[r2SCAN meta-GGA] Nb2S5 (space group Pmmn), (010) surface, 22.6 Å film (remark: doubtful: it includes the strain energy of another functional's geometry): surface energy γ = 0.41 J/m2